DFT results

Ba4N2HBr (R-3m, No. 166) by r2SCAN meta-GGA → ε(0) 53.6